Ho3NOSe2 [No. 12] | DD-RSH-CAM (remark: 4f levels left out) | offset of the lowest direct gap above the band gap calculated with DD-RSH-CAM: 0.00 eV
O3SnTl2 [No. 62] | DD-RSH-CAM with spin-orbit coupling | offset of the lowest direct gap above the band gap calculated with DD-RSH-CAM: 0.14 eV
AgAsGa2Se2 [No. 119] | DD-RSH-CAM with spin-orbit coupling | offset of the lowest direct gap above the band gap calculated with DD-RSH-CAM: 0.00 eV
Be2S3Zn [No. 43] | DD-RSH-CAM with spin-orbit coupling | offset of the lowest direct gap above the band gap calculated with DD-RSH-CAM: 0.00 eV
Cd3MgSe4 [No. 215] | DD-RSH-CAM with spin-orbit coupling | offset of the lowest direct gap above the band gap calculated with DD-RSH-CAM: 0.00 eV
diopside (calcium magnesium metasilicate) | DD-RSH-CAM | offset of the lowest direct gap above the band gap calculated with DD-RSH-CAM: 0.00 eV
HO2Tl [No. 62] | DD-RSH-CAM with spin-orbit coupling | offset of the lowest direct gap above the band gap calculated with DD-RSH-CAM: 0.00 eV
CdInAsS [R3m] | DD-RSH-CAM with spin-orbit coupling | offset of the lowest direct gap above the band gap calculated with DD-RSH-CAM: 0.00 eV
silver gallium telluride (AgGaTe2) [No. 122] | DD-RSH-CAM with spin-orbit coupling | offset of the lowest direct gap above the band gap calculated with DD-RSH-CAM: 0.00 eV
Ag2In2GeSe6 [Cc] | DD-RSH-CAM with spin-orbit coupling | offset of the lowest direct gap above the band gap calculated with DD-RSH-CAM: 0.00 eV
SrI2 [Pbca] | DD-RSH-CAM with spin-orbit coupling | offset of the lowest direct gap above the band gap calculated with DD-RSH-CAM: 0.00 eV
Cd2CuGaTe4 [No. 121] | DD-RSH-CAM with spin-orbit coupling | offset of the lowest direct gap above the band gap calculated with DD-RSH-CAM: 0.00 eV
BeCd4Te5 [No. 82] | DD-RSH-CAM with spin-orbit coupling | offset of the lowest direct gap above the band gap calculated with DD-RSH-CAM: 0.00 eV
Na2PdO2 [Immm] | DD-RSH-CAM with spin-orbit coupling | offset of the lowest direct gap above the band gap calculated with DD-RSH-CAM: 0.33 eV
GeSc2Te4 [No. 227] | DD-RSH-CAM with spin-orbit coupling | offset of the lowest direct gap above the band gap calculated with DD-RSH-CAM: 0.08 eV
CuO3Ta [No. 167] | DD-RSH-CAM with spin-orbit coupling | offset of the lowest direct gap above the band gap calculated with DD-RSH-CAM: 0.03 eV
Ba2O16Zr7 [No. 148] | DD-RSH-CAM with spin-orbit coupling | offset of the lowest direct gap above the band gap calculated with DD-RSH-CAM: 0.24 eV
MgMo3S4 [P-1] | DD-RSH-CAM with spin-orbit coupling | offset of the lowest direct gap above the band gap calculated with DD-RSH-CAM: 0.14 eV
Ge2As2Se5 [P-3m1] | DD-RSH-CAM with spin-orbit coupling | offset of the lowest direct gap above the band gap calculated with DD-RSH-CAM: 0.00 eV
HgMg3Te4 [No. 215] | DD-RSH-CAM with spin-orbit coupling | offset of the lowest direct gap above the band gap calculated with DD-RSH-CAM: 0.00 eV
Ag2Ga2Se3Te [No. 5] | DD-RSH-CAM with spin-orbit coupling | offset of the lowest direct gap above the band gap calculated with DD-RSH-CAM: 0.00 eV
AgIn3As2S2 [P-4m2] | DD-RSH-CAM with spin-orbit coupling | offset of the lowest direct gap above the band gap calculated with DD-RSH-CAM: 0.00 eV
In2Se2SrTe2 [No. 66] | DD-RSH-CAM with spin-orbit coupling | offset of the lowest direct gap above the band gap calculated with DD-RSH-CAM: 0.38 eV
titanite-type AlCaFO4Si | DD-RSH-CAM | offset of the lowest direct gap above the band gap calculated with DD-RSH-CAM: 0.00 eV
Cd2CuGaSe4 [No. 121] | DD-RSH-CAM with spin-orbit coupling | offset of the lowest direct gap above the band gap calculated with DD-RSH-CAM: 0.00 eV
As2InO8Y [No. 119] | DD-RSH-CAM with spin-orbit coupling | offset of the lowest direct gap above the band gap calculated with DD-RSH-CAM: 0.02 eV
MgSSeZn [No. 156] | DD-RSH-CAM with spin-orbit coupling | offset of the lowest direct gap above the band gap calculated with DD-RSH-CAM: 0.00 eV
BaP3 [C2/m] | DD-RSH-CAM with spin-orbit coupling | offset of the lowest direct gap above the band gap calculated with DD-RSH-CAM: 0.17 eV
Ba2Se3Zn [No. 62] | DD-RSH-CAM with spin-orbit coupling | offset of the lowest direct gap above the band gap calculated with DD-RSH-CAM: 0.00 eV
Cd2MgSe3 [No. 44] | DD-RSH-CAM with spin-orbit coupling | offset of the lowest direct gap above the band gap calculated with DD-RSH-CAM: 0.00 eV